{"compound": "indium(II) selenide", "space_group": "C2/m", "system": "-4.5% uniaxial strain along [001], other dimensions held", "method": "HSE06+D3", "mean nearest-neighbour distance [angstrom]": 2.656, "smallest first-neighbour distance of selenium [angstrom]": 2.656, "distance from selenium to the furthest atom in its first coordination sphere [angstrom]": 2.665}
{"compound": "Cs2AgAlCl6", "space_group": "Fm-3m", "system": "on the lattice of Cs2KAlCl6", "method": "r2SCAN", "mean nearest-neighbour distance [angstrom]": 2.720, "average Ag-site bond length (6 nearest neighbors) [angstrom]": 2.934}
{"compound": "Ga3AsSb2", "space_group": "P6_3mc", "system": "on the lattice of Al3AsSb2", "method": "r2SCAN", "mean nearest-neighbour distance [angstrom]": 2.567, "average Ga-site bond length (4 nearest neighbors) [angstrom]": 2.606}
{"compound": "Ti2MoCu", "space_group": "P4/mmm", "system": "on the lattice of Ti2MoAl", "method": "r2SCAN", "mean nearest-neighbour distance [angstrom]": 2.739, "average Cu-site bond length (14 nearest neighbors) [angstrom]": 2.955}
{"compound": "Ir2NiAu2", "space_group": "R-3m", "system": "on the lattice of Ir2Cu2Ni", "method": "r2SCAN", "mean nearest-neighbour distance [angstrom]": 2.512, "average Au-site bond length (12 nearest neighbors) [angstrom]": 2.622}
{"compound": "ordered Ba0.5Sr0.5NiSi", "space_group": "P4mm", "system": "on the lattice of BaCaNi2Si2", "method": "PBEsol", "mean nearest-neighbour distance [angstrom]": 2.576, "average Sr-site bond length (9 nearest neighbors) [angstrom]": 3.195}
{"compound": "ScCu2Sn3", "space_group": "P6/mmm", "system": "on the lattice of ScCu2Al3", "method": "r2SCAN", "mean nearest-neighbour distance [angstrom]": 2.581, "average Sn-site bond length (8 nearest neighbors) [angstrom]": 2.548}
{"compound": "Nb4B2SnSe", "space_group": "P-6m2", "system": "on the lattice of Nb4B2SnS", "method": "r2SCAN", "mean nearest-neighbour distance [angstrom]": 2.384, "average Se-site bond length (6 nearest neighbors) [angstrom]": 2.654}
{"compound": "aluminum orthoniobate", "space_group": "F-43m", "system": "on the lattice of GaNbO4", "method": "HSE06", "mean nearest-neighbour distance [angstrom]": 1.802, "average Al-site bond length (4 nearest neighbors) [angstrom]": 1.792}
{"compound": "Li5Ni", "space_group": "P-62m", "system": "on the lattice of Li5Pd", "method": "r2SCAN", "mean nearest-neighbour distance [angstrom]": 2.713, "average Ni-site bond length (12 nearest neighbors) [angstrom]": 2.793}
{"compound": "Mo4SnGeC2", "space_group": "P-6m2", "system": "on the lattice of Mo4AlGeC2", "method": "r2SCAN", "mean nearest-neighbour distance [angstrom]": 2.264, "average Sn-site bond length (12 nearest neighbors) [angstrom]": 2.982}
{"compound": "CrB3", "space_group": "R-3m", "system": "on the lattice of ReB3", "method": "r2SCAN", "mean nearest-neighbour distance [angstrom]": 1.859, "average Cr-site bond length (12 nearest neighbors) [angstrom]": 2.326}
{"compound": "Ni2RhAl", "space_group": "P4/mmm", "system": "on the lattice of Pt2RhAl", "method": "r2SCAN", "mean nearest-neighbour distance [angstrom]": 2.709, "average Ni-site bond length (12 nearest neighbors) [angstrom]": 2.728}
{"compound": "SrHg3Ga", "space_group": "I4mm", "system": "+1.5% uniaxial strain along [100], other dimensions held", "method": "r2SCAN", "mean nearest-neighbour distance [angstrom]": 2.846, "smallest first-neighbour distance of strontium [angstrom]": 3.559, "distance from strontium to the furthest atom in its first coordination sphere [angstrom]": 3.806}
{"compound": "ordered In0.2Ga0.4Al0.4P", "space_group": "Imm2", "system": "on the lattice of InGa2Al2As5", "method": "r2SCAN", "mean nearest-neighbour distance [angstrom]": 2.467, "average P-site bond length (4 nearest neighbors) [angstrom]": 2.494}
{"compound": "InPO2S2", "space_group": "P1", "system": "on the lattice of GaPO2S2", "method": "HSE06", "mean nearest-neighbour distance [angstrom]": 1.781, "average In-site bond length (2 nearest neighbors) [angstrom]": 2.068}
{"compound": "Y2RhGe", "space_group": "Amm2", "system": "on the lattice of Y2AuGe", "method": "r2SCAN", "mean nearest-neighbour distance [angstrom]": 2.852, "average Rh-site bond length (9 nearest neighbors) [angstrom]": 2.974}
{"compound": "Al5AsSb4", "space_group": "Imm2", "system": "on the lattice of Ga5AsSb4", "method": "r2SCAN", "mean nearest-neighbour distance [angstrom]": 2.577, "average Al-site bond length (4 nearest neighbors) [angstrom]": 2.617}
{"compound": "InBNAs", "space_group": "R3m", "system": "+4.5% shear strain between [1-100] and [0001]", "method": "r2SCAN", "mean nearest-neighbour distance [angstrom]": 1.835, "smallest first-neighbour distance of indium [angstrom]": 2.168, "distance from indium to the furthest atom in its first coordination sphere [angstrom]": 2.180}
{"compound": "ordered Sc0.25Ga0.5Al0.25N", "space_group": "Cmmm", "system": "+3% biaxial strain in the (010) plane, other dimensions held", "method": "r2SCAN", "mean nearest-neighbour distance [angstrom]": 2.094, "smallest first-neighbour distance of gallium [angstrom]": 2.120, "distance from gallium to the furthest atom in its first coordination sphere [angstrom]": 2.200}
{"compound": "Sr2K2AsPO8", "space_group": "Amm2", "system": "on the lattice of Sr2Ag2AsPO8", "method": "r2SCAN", "mean nearest-neighbour distance [angstrom]": 1.830, "mean distance between the K site and its first-shell neighbors [angstrom]": 2.501}
{"compound": "PtSBr2", "space_group": "P21/m", "system": "+2% biaxial strain in the (100) plane, other dimensions held", "method": "r²SCAN+rVV10", "mean nearest-neighbour distance [angstrom]": 2.341, "smallest first-neighbour distance of platinum [angstrom]": 2.308, "distance from platinum to the furthest atom in its first coordination sphere [angstrom]": 2.503}
{"compound": "PbZnSeTe", "space_group": "P3m1", "system": "on the lattice of CdZnSeTe", "method": "r2SCAN", "mean nearest-neighbour distance [angstrom]": 2.607, "average Pb-site bond length (4 nearest neighbors) [angstrom]": 2.899}
{"compound": "Sr6SnPbNF", "space_group": "F-43m", "system": "on the lattice of Ca6SnPbNF", "method": "r2SCAN", "mean nearest-neighbour distance [angstrom]": 2.625, "average Sr-site bond length (2 nearest neighbors) [angstrom]": 2.451}